Rb3Cu3As2 (P63mc) by HSE06 -> computed minimum direct energy gap 2.15 eV